compound; symmetry; system; lab value; functional; computed band gap [eV]
monoclinic KLa2NbO6; No. 12; -; -; HSEsol; 5.24
monoclinic LiLa2TaO6; No. 14; -; -; vdW-DF; 3.97
tetragonal CdGeN2; No. 122; +1.6% biaxial strain in the (001) plane; -; LMBJ; 1.94
monoclinic Ga2Se3; -; +4.5% biaxial strain in the (010) plane; unstrained Ga2Se3 (β, Cc): band gap = 1.96 eV (300 K, indirect, electroabsorption); DD-RSH-CAM; 2.17
Ba2SeH2; P-3m1; at 8 GPa; -; HSE; 2.83
tetragonal Ga2Se2Te; No. 109; -4.5% biaxial strain in the (110) plane; -; HSE; 2.35
CsNaGe2F6; Pm; -; -; N12; 4.20
trigonal Lu3TeS2; No. 164; -; -; r2SCAN+SOC; 0.00
triclinic CoHgC4N4Se3S; No. 1; on the lattice of CdHgC4N4Se3S; -; PBEsol+DMFT; 2.48
trigonal Ga3AlAs2Sb2; No. 156; -1% biaxial strain in the (11-20) plane; -; optPBE-vdW; 0.00
orthorhombic SnO; No. 31; +1% biaxial strain in the (001) plane; unstrained SnO (P4/nmm): band gap = 0.7 eV; HSE; 2.14
triclinic Mg4Sb5As3; No. 1; -; -; RS-DDH; 1.30
MgSc2O4; Fd-3m; -; -; HSE; 5.73
WMo; Cmme; -; -; HSE; 0.00
monoclinic Na2YBiTe4; No. 10; +2% biaxial strain in the (100) plane, other dimensions held; -; WC; 1.28
BaPt2Au3; Cmmm; -; -; HSE; 0.00